Simulation summary

CoCuF4 in Cmmm, 1 + 1 superlattice
functional: hybrid DFT (HSE06)
magnetic moment: 0.7 μB/atom